{"formula": "tetragonal Pt2CoTi", "sg": "I4/mmm", "xc": "r2SCAN", "Re εr at 633 nm wavelength": 15, "imaginary permittivity ε″ at 633 nm": 34}
{"formula": "tetragonal Al3Pt4La2Ge", "sg": "P-4m2", "xc": "r2SCAN", "Re εr at 633 nm wavelength": -5.5, "imaginary permittivity ε″ at 633 nm": 13}
{"formula": "monoclinic SnY6Ge2Te3", "sg": "C2/m", "xc": "r²SCAN+rVV10", "Re εr at 633 nm wavelength": 5.9, "imaginary permittivity ε″ at 633 nm": 11}
{"formula": "rhombohedral In2ZnAg", "sg": "R-3m", "xc": "r2SCAN", "Re εr at 633 nm wavelength": -26, "imaginary permittivity ε″ at 633 nm": 21}
{"formula": "rhombohedral CoFe4", "sg": "R-3m", "xc": "r2SCAN", "Re εr at 633 nm wavelength": -2.4, "imaginary permittivity ε″ at 633 nm": 20}
{"formula": "rhombohedral TaTi3Te8", "sg": "R-3m", "xc": "r²SCAN+rVV10", "Re εr at 633 nm wavelength": 5.1, "imaginary permittivity ε″ at 633 nm": 4.7}
{"formula": "trigonal Bi2SbTe3", "sg": "P-3m1", "xc": "r²SCAN+rVV10", "Re εr at 633 nm wavelength": 22, "imaginary permittivity ε″ at 633 nm": 59}
{"formula": "rhombohedral Cu3PtSc4", "sg": "R-3m", "xc": "r2SCAN", "Re εr at 633 nm wavelength": -4.4, "imaginary permittivity ε″ at 633 nm": 7.1}
{"formula": "rhombohedral Al3Ga2", "sg": "R-3m", "xc": "r2SCAN", "Re εr at 633 nm wavelength": -62, "imaginary permittivity ε″ at 633 nm": 23}
{"formula": "tetragonal Al2Au9Sr", "sg": "I41/amd", "xc": "r2SCAN", "Re εr at 633 nm wavelength": -17, "imaginary permittivity ε″ at 633 nm": 8.3}
{"formula": "Ni10Ga6B", "sg": "P-31m", "xc": "r2SCAN", "Re εr at 633 nm wavelength": -1.3, "imaginary permittivity ε″ at 633 nm": 16}
{"formula": "rhombohedral Ga2AuBa", "sg": "R-3m", "xc": "r2SCAN", "Re εr at 633 nm wavelength": -4.1, "imaginary permittivity ε″ at 633 nm": 8.2}
{"formula": "AuCu3-type Sn3Gd", "xc": "r2SCAN", "Re εr at 633 nm wavelength": -16, "imaginary permittivity ε″ at 633 nm": 24}
{"formula": "tetragonal Ag2ScSb", "sg": "P4/mmm", "xc": "r2SCAN", "Re εr at 633 nm wavelength": 1.1, "imaginary permittivity ε″ at 633 nm": 24}
{"formula": "monoclinic Al3ZnHf3", "sg": "C2/m", "xc": "r2SCAN", "Re εr at 633 nm wavelength": 2.7, "imaginary permittivity ε″ at 633 nm": 18}
{"formula": "cubic NiCoV6", "sg": "Pm-3", "xc": "r2SCAN", "Re εr at 633 nm wavelength": -15, "imaginary permittivity ε″ at 633 nm": 41}
{"formula": "MoNiPd4", "sg": "P2/m", "xc": "r2SCAN", "Re εr at 633 nm wavelength": -13, "imaginary permittivity ε″ at 633 nm": 31}
{"formula": "hexagonal ZnMg3Ca2", "sg": "P63/mmc", "xc": "r2SCAN", "Re εr at 633 nm wavelength": -17, "imaginary permittivity ε″ at 633 nm": 10}
{"formula": "La5SnBi4", "sg": "I4/m", "xc": "r²SCAN+rVV10", "Re εr at 633 nm wavelength": 6.4, "imaginary permittivity ε″ at 633 nm": 9.0}
{"formula": "zeta-Zn13Fe", "xc": "r2SCAN", "Re εr at 633 nm wavelength": -5.0, "imaginary permittivity ε″ at 633 nm": 44}
{"formula": "tetragonal GaZn7La2", "sg": "P-4m2", "xc": "r2SCAN", "Re εr at 633 nm wavelength": -4.1, "imaginary permittivity ε″ at 633 nm": 18}
{"formula": "tetragonal Sn2Pd4Ba", "sg": "I4/mcm", "xc": "r2SCAN", "Re εr at 633 nm wavelength": -5.3, "imaginary permittivity ε″ at 633 nm": 11}
{"formula": "monoclinic Th6PSe3S2", "sg": "C2/m", "xc": "r²SCAN+rVV10", "Re εr at 633 nm wavelength": -8.8, "imaginary permittivity ε″ at 633 nm": 5.4}
{"formula": "rhombohedral AmCsSe2", "sg": "R-3m", "xc": "r²SCAN+rVV10", "Re εr at 633 nm wavelength": 6.1, "imaginary permittivity ε″ at 633 nm": 2.3}
{"formula": "tetragonal Al4Au3RhY2", "sg": "P-4m2", "xc": "r2SCAN", "Re εr at 633 nm wavelength": -5.1, "imaginary permittivity ε″ at 633 nm": 12}
{"formula": "tetragonal Sn3Pd4ScLa2", "sg": "P-4m2", "xc": "r2SCAN", "Re εr at 633 nm wavelength": -1.5, "imaginary permittivity ε″ at 633 nm": 12}
{"formula": "tetragonal BiLa2Sb4", "sg": "P-4m2", "xc": "r²SCAN+rVV10", "Re εr at 633 nm wavelength": 5.0, "imaginary permittivity ε″ at 633 nm": 16}
{"formula": "tetragonal GaAuY2", "sg": "P4/mmm", "xc": "r2SCAN", "Re εr at 633 nm wavelength": -5.8, "imaginary permittivity ε″ at 633 nm": 21}
{"formula": "ScAgZn", "sg": "P63/mmc", "xc": "r2SCAN", "Re εr at 633 nm wavelength": -6.3, "imaginary permittivity ε″ at 633 nm": 13}
{"formula": "tetragonal Pd7ScTe2", "sg": "I4/mmm", "xc": "r2SCAN", "Re εr at 633 nm wavelength": -2.2, "imaginary permittivity ε″ at 633 nm": 27}
{"formula": "AgAu2Sn8", "sg": "C2/m", "xc": "r2SCAN", "Re εr at 633 nm wavelength": -27, "imaginary permittivity ε″ at 633 nm": 29}
{"formula": "Ca7Bi3O2", "sg": "Cmmm", "xc": "r²SCAN+rVV10", "Re εr at 633 nm wavelength": 11, "imaginary permittivity ε″ at 633 nm": 3.3}